Within RPBE on rescaled PBEsol geometries, the solute Mo on the (111) surface of Cu (Fm-3m) (unreconstructed, with the B step (close-packed, with a triangular microfacet), on the vicinal (332) surface with terraces 11.7 Å wide, one Mo per 7.6 Å of step, with Mo attached to the step as an adatom) (remark: relaxed with another moment than this method's) is found to have a magnetic moment on the Mo atom of 3.1 μB.